The (10-10) surface of Ti2AlN in P63/mmc (12.8 Å film) was studied in r2SCAN, where its work function equals 3.85 eV.
Within PBEsol, the (100) surface of YCo2Ge2 in P4/nmm (6.0 Å film) is found to have a work function of 4.11 eV.
intermetallic Pt₃Pd₂Zn₄ (112̄0) in P3̄m1 (8.5 Å film) was studied in PBEsol, where its work function equals 4.99 eV.
Within PBEsol, the (112̄0) facet of platinum palladium germanide PtPd₂Ge₄ in R3̄m (9.8 Å film) is found to have a work function of 4.71 eV.
intermetallic Mg₆Ir₂Ag (101̄0) in P3̄m1 (7.9 Å film) was studied in HSE12s, where its work function equals 3.82 eV.
intermetallic Mg₄Cu₂Zn (0001) in R3̄m (7.0 Å film) was studied in r2SCAN+D3(BJ)-ATM, where its work function equals 3.40 eV.
Within HSE06, intermetallic Y₅Pd₄In (101) in P4/mmm (3.4 Å film) is found to have a work function of 3.36 eV.
The (10-10) surface of AgCuAl3 in P-3m1 (11.0 Å film) was studied in r2SCAN, where its work function equals 4.56 eV.
Within WC, a film with its surfaces parallel to the (112̄0) planes of magnesium platinum gallium germanide Mg₄Pt₂GaGe (about 11 Å thick (on the ordered crystal's own axes), with Cd for the outermost Mg) is found to have a work function of 4.33 eV.
The (010) facet of calcium gallium germanide Ca₃Ga₂Ge₂ in Immm (6.7 Å film) was studied in LDA, where its work function equals 3.47 eV.
Within r2SCAN, Sc₃HfC₂S₂ (112̄0) in P3m1 (8.5 Å film) is found to have a work function of 3.32 eV.
Within r2SCAN, intermetallic YbNiAl (101̄0) in P6̄2m (17.1 Å film) is found to have a work function of 2.88 eV.